Formula	System	Functional	Remark	C_Q (e²qQ/h) of ¹¹⁵In [MHz]	EFG asymmetry parameter η
amorphous indium-zinc oxide (2:1 In:Zn)	In atom (bonded to 4 O and 1 H; to 4 O without the defect; 2.07 Å from the defect) at an O vacancy holding one H (charge -1; as H on metal; the missing O was bonded to 3 In; nearest metals In at 1.7 Å, In at 2.3 Å, In at 2.5 Å, In at 3.0 Å and In at 3.0 Å)	r2SCAN	such values missed their lab check, which had only other elements; a learned potential made the glass; the structure isn't a minimum in HSE06; it may ionize in a larger cell; metals trap two of the electrons, and in HSE06 such forms are almost never as stable as charge +1	252	0.74